Computed values

## amorphous HfO2 with 6.7 OH per nm², reaction [C4H10O3Si]H* + HfCl4 → [C4H10O3Si]HfCl3* + HCl at a full inhibitor layer of butyltrihydroxysilane (bound by Si(nBu)(OH)3 + OH* → SiC4H11O3* + H2O; 4.2 per nm²), 1.19 nm² cell, gas at 10 Pa
transition-state theory on ωB97M-V//r2SCAN+rVV10 results
remark: not checked against measurements; from a constrained structure, not a true saddle; one patch of a glass that a learned potential made; the products lie above the transition state; the reference layer relaxed to a lower form; the separated products may be too high; with estimated vibrations
log10 of the net rate per site in s⁻¹ at 150 °C, for this reaction in the absence of competing ones: -2.3
log10 of the net rate per site in s⁻¹ at 250 °C, for this reaction in the absence of competing ones: -2.1
log10 of the net rate per site in s⁻¹ at 350 °C, for this reaction in the absence of competing ones: -1.9

## clean (110) surface of tungsten, reaction Hf(NMe2)4 → Hf(NMe2)3* + NMe2* (Hf(NMe2)4 = tetrakis(dimethylamido)hafnium) at a full inhibitor layer of (dimethylamino)dimethyl(octyl)silane (bound by SiMe2(nOct)(NMe2) → SiC11H26N* + CH3*; 1.3 per nm²), 1.48 nm² cell
optB88-vdW//r2SCAN+rVV10 results
remark: not checked against measurements; a product has no bond to the surface, and might desorb; includes a rearrangement of the surface; the inhibitors move aside, over an unknown barrier
ΔEr for forming the adsorbed products from the non-interacting reactants: -0.47 eV

## bare (100) face of TiN, reaction [C4H9S]* + GaCl3 → Cl* + [C4H9S]GaCl2 at a full inhibitor layer of butanethiol (bound by BuSH → C4H9S* + ½ H2; 5.6 per nm²), less one molecule per cell,, 1.78 nm² cell, gas at 10 Pa
transition-state theory on r2SCAN+rVV10 results
remark: not checked against measurements; from a constrained structure, not a true saddle; in the adsorbed product the ligand only bridges to the surface; the reference layer relaxed to a lower form; the top may be a constrained point on the way into the layer; with estimated vibrations
log10 of the net rate per site in s⁻¹ at 150 °C, for this reaction in the absence of competing ones: -2.0
log10 of the net rate per site in s⁻¹ at 250 °C, for this reaction in the absence of competing ones: -1.7
log10 of the net rate per site in s⁻¹ at 350 °C, for this reaction in the absence of competing ones: -1.4

## OH-terminated amorphous SiO2 (4.1 OH nm⁻²), trihydrido(trimethylamine)aluminium adsorbed on a full inhibitor layer of (dimethylamino)trimethylsilane (bound by SiMe3(NMe2) + H* → SiC3H9* + C2H7N; 2.8 per nm²), less one molecule per cell,, 1.45 nm² cell
r2SCAN+rVV10 results
remark: one patch of a glass that a learned potential made; the slab has a lower form
minimum adsorbate–surface H–H distance: 1.54 Å
h(Al) of the precursor above the uppermost heavy atom of the unperturbed layer: 1.0 Å
Q_Bader(adsorbate): 0.06 e